First-principles data

Ag₃Li (space group P6₃/mmc); r2SCAN meta-GGA; volume: 17 Å³/atom
BiLi₂SbO₆ (space group P4/m), under 6 GPa; DFT (PBE); volume: 12 Å³/atom
Al₃Hf₃C₅ (space group P6₃/mmc); DFT (PBE); volume: 12 Å³/atom
HfSiC₂ (space group P3m1); PET-MAD-S 1.6 (machine-learned potential); volume: 13 Å³/atom
AsRuO3 (space group R3m), +0.8% biaxial strain in the (0001) plane; DFT-LDA; volume: 13 Å³/atom
Sr2ZrTiO6 (space group Fm-3m), -2% uniaxial strain along [001]; MACE-MPA-0 (machine-learned potential); volume: 13 Å³/atom
ZnSnO₂ (space group Pm), under 16 GPa; r²SCAN+D3(BJ); volume: 12 Å³/atom
Na2HCl (space group R-3m), +1% biaxial strain in the (10-10) plane; PET-OMat-S+D3(BJ) (machine-learned potential); volume: 18 Å³/atom
SnSi5C6 (space group Pm); PET-MAD-S 1.6 (machine-learned potential); volume: 11 Å³/atom
TiCa₂GeO₆ (space group P4/mmm); DFT (PBEsol); volume: 11 Å³/atom
Ag₂AlBZrO₆ (space group R3m); DFT (PBE); volume: 13 Å³/atom
ordered Mg₀.₅Zn₀.₅O (space group R-3m), under biaxial strain of -4.5% in the (0001) plane; DFT (PBEsol); volume: 9 Å³/atom